r2SCAN on r2SCAN+rVV10 geometries gives a C atom (bonded to 3 H and C; one of 2 alike) of intact adsorbed Ru(EtCp)2 on bare Cu2O(111) (coverage 0.81 per nm²) (remark: another termination may be more stable; the surface is metastable, as it has a lower form) a Q_Bader of C (ground state) of -0.01 e, a Bader charge of C with the core hole (hole charge included) of -1.09 e and an adsorbate's uptake of Bader electrons in response to core ionisation (overstates the charge transfer) of 0.11. r2SCAN on r2SCAN+rVV10 geometries predicts that a C atom (in C4H12NSi; bonded to 2 H, N and C; one of 2 alike) of the adsorbed product of the step SiH2(NEt2)2 → SiH2(NEt2)* + NEt2* on bare TiN(100) surface (coverage 0.86 per nm²) (remark: the program warned about the relaxation's electronic state; the product may have lower forms; the hole is probably overscreened in this small cell) has a Bader charge of C with the core hole (hole charge included) of -0.77 e and an adsorbate's uptake of Bader electrons in response to core ionisation (overstates the charge transfer) of 0.52. r2SCAN on r2SCAN+rVV10 geometries predicts that a C atom (in a molecule with no bond to the surface; bonded to 2 F and 2 C; one of 4 alike) of intact adsorbed octafluorocyclobutane on amorphous Al₂O₃ with 7.2 OH groups/nm² (coverage 0.90 per nm²) (remark: one small patch, and a learned potential made the glass; the surface is metastable, as it has a lower form; a bond of the surface opens) has a Q_Bader of C (ground state) of 1.27 e, a Bader charge of C with the core hole (hole charge included) of 0.39 e, an adsorbate's uptake of Bader electrons in response to core ionisation (overstates the charge transfer) of 0.04 and a CLS_max − CLS_min for C 1s over like atoms (initial state) of 0.10 eV. r2SCAN on r2SCAN+rVV10 geometries predicts that a C atom (in C6H14N; bonded to 3 H and C; one of 4 alike) of the adsorbed product of the step Ge-H* + SiH3(NiPr2) → Ge-NiPr2* + SiH4 on Ge(100)-(2×1) with the dangling bond of every dimer atom saturated by one H (coverage 0.78 per nm²) (remark: the product may have lower forms) has a Q_Bader of C (ground state) of -0.02 e, a Bader charge of C with the core hole (hole charge included) of -1.10 e and an adsorbate's uptake of Bader electrons in response to core ionisation (overstates the charge transfer) of 0.16. r2SCAN on r2SCAN+rVV10 geometries predicts that a C atom (bonded to 3 H and C; one of 2 alike) of intact adsorbed AlMe2(OiPr) on bare monoclinic HfO2(-111) (coverage 0.76 per nm²) has a Q_Bader of C (ground state) of 0.04 e, a Bader charge of C with the core hole (hole charge included) of -1.12 e, an adsorbate's uptake of Bader electrons in response to core ionisation (overstates the charge transfer) of 0.11 and a CLS_max − CLS_min for C 1s over like atoms (initial state) of 0.19 eV. r2SCAN on r2SCAN+rVV10 geometries gives a surface C atom (bonded to 3 C, and to O of the adsorbate; 0.1 Å above the adsorbate-free surface's top heavy atom; one of 2 alike) beside reacted acetic acid (split into C2H3O2 (on C) and H (on C)) on clean, symmetrically dimerized (2×1) diamond(100) surface (coverage 0.99 per nm²) (remark: other products may be lower) a Q_Bader of C (ground state) of 0.47 e, a Bader charge of C with the core hole (hole charge included) of -0.51 e and a CLS_max − CLS_min for C 1s over like atoms (initial state) of 0.23 eV. r2SCAN on r2SCAN+rVV10 geometries predicts that a C atom (in C12H27HfO3; bonded to 3 H and C; one of 9 alike) of reacted Hf(OtBu)4 (split into C12H27HfO3 (on O) and C4H9O (on Mo)) on Mo(110), with half a layer of O in threefold hollows (2×1) (coverage 0.55 per nm²) (remark: other products may be lower) has a Q_Bader of C (ground state) of 0.06 e, a Bader charge of C with the core hole (hole charge included) of -1.10 e, an adsorbate's uptake of Bader electrons in response to core ionisation (overstates the charge transfer) of 0.28 and a CLS_max − CLS_min for C 1s over like atoms (initial state) of 0.55 eV. r2SCAN on r2SCAN+rVV10 geometries gives a C atom (in a molecule with no bond to the surface; bonded to H and 2 C; one of 2 alike) of intact adsorbed pyrrole on bare Cu(111) surface (coverage 1.14 per nm²) (remark: a charge-transfer final state, so the main line may lie higher) a Bader charge of C with the core hole (hole charge included) of -1.25 e and an adsorbate's uptake of Bader electrons in response to core ionisation (overstates the charge transfer) of 0.49. r2SCAN on r2SCAN+rVV10 geometries gives a C atom (in C4H10AlO; bonded to H, O and 2 C) of reacted AlMe2(OiPr) (split into C4H10AlO (on Ga and O) and CH3 (on Ga)) on clean β-Ga₂O₃(010) slab (coverage 0.73 per nm²) (remark: the surface is metastable, as it has a lower form; other products may be lower) a Q_Bader of C (ground state) of 0.50 e, a Bader charge of C with the core hole (hole charge included) of -0.57 e and an adsorbate's uptake of Bader electrons in response to core ionisation (overstates the charge transfer) of 0.18. r2SCAN on r2SCAN+rVV10 geometries predicts that a C atom (bonded to O and Ni) of intact adsorbed Ni(CO)4 on pristine (010) facet of Pnma NiSi (smallest lattice constant b) (coverage 0.89 per nm²) (remark: the thin slab distorts; the surface is metastable, as it has a lower form; partly dissociated, with a bond stretched by over 18%; at best metastable, as a reacted form is lower) has a Q_Bader of C (ground state) of 1.06 e, a Bader charge of C with the core hole (hole charge included) of 0.36 e and an adsorbate's uptake of Bader electrons in response to core ionisation (overstates the charge transfer) of 1.02. r2SCAN on r2SCAN+rVV10 geometries predicts that a C atom (bonded to 3 H and C; one of 9 alike) of intact adsorbed Ta(NtBu)(NEt2)3 on clean Si(100)-p(2×2) with buckled dimers (coverage 0.42 per nm²) (remark: at best metastable, as a reacted form is lower) has a Q_Bader of C (ground state) of -0.03 e, a Bader charge of C with the core hole (hole charge included) of -1.10 e, an adsorbate's uptake of Bader electrons in response to core ionisation (overstates the charge transfer) of 0.20 and a CLS_max − CLS_min for C 1s over like atoms (initial state) of 0.31 eV. r2SCAN on r2SCAN+rVV10 geometries gives a C atom (in C2H3O2; bonded to 2 O and C) of reacted acetic acid (split into C2H3O2 (on Zn) and H (on F)) on fluorinated wurtzite ZnO(0001), with 5.6 bridging F per nm² (coverage 0.92 per nm²) (remark: the slab has an unscreened polarization field; other products may be lower; less sure, as electrons probably drifted into a level that the hole pulls down) a Bader charge of C with the core hole (hole charge included) of 0.45 e and an adsorbate's uptake of Bader electrons in response to core ionisation (overstates the charge transfer) of 0.31. r2SCAN on r2SCAN+rVV10 geometries gives a C atom (bonded to O and W; one of 6 alike) of intact adsorbed W(CO)6 on bare anatase TiO2(101) (coverage 0.86 per nm²) a Q_Bader of C (ground state) of 0.89 e, a Bader charge of C with the core hole (hole charge included) of 0.35 e, an adsorbate's uptake of Bader electrons in response to core ionisation (overstates the charge transfer) of 0.08 and a CLS_max − CLS_min for C 1s over like atoms (initial state) of 0.15 eV. r2SCAN on r2SCAN+rVV10 geometries predicts that a C atom (bonded to 3 H and Al; C-Al 1.99 Å) of intact adsorbed AlMe2Cl on hydroxylated monoclinic ZrO2(-111), with 4.5 bridging OH per nm² (coverage 0.75 per nm²) (remark: partly dissociated, with a bond stretched by over 18%; a bond of the surface opens) has a Q_Bader of C (ground state) of -0.65 e, a Bader charge of C with the core hole (hole charge included) of -1.33 e and an adsorbate's uptake of Bader electrons in response to core ionisation (overstates the charge transfer) of 0.14. r2SCAN on r2SCAN+rVV10 geometries predicts that a C atom (bonded to O and 2 C, and to N of the surface) of intact adsorbed hexafluoroacetylacetone (enol) on amorphous Si2N2O with 1.7 NH2, 3.4 OH and 3.4 NH per nm² (coverage 0.85 per nm²) (remark: one small patch, and a learned potential made the glass; the surface is metastable, as it has a lower form; at best metastable, as a reacted form is lower) has a Q_Bader of C (ground state) of 0.89 e, a Bader charge of C with the core hole (hole charge included) of -0.21 e and an adsorbate's uptake of Bader electrons in response to core ionisation (overstates the charge transfer) of 0.55. r2SCAN on r2SCAN+rVV10 geometries predicts that a C atom (in C6H18ClGaSbSi2; bonded to 3 H and Si; one of 6 alike) of the adsorbed product of the step O-GaCl2* + Sb(SiMe3)3 → O-GaCl(Sb(SiMe3)2)* + SiMe3Cl (earlier: GaCl3 monomer binds at O-H and loses Cl as HCl) on SiO₂(101) (α-cristobalite, single SiOH: 4.9 nm⁻²) (coverage 0.61 per nm²) (remark: the product may have lower forms) has a Q_Bader of C (ground state) of -0.62 e and a CLS_max − CLS_min for C 1s over like atoms (initial state) of 0.37 eV.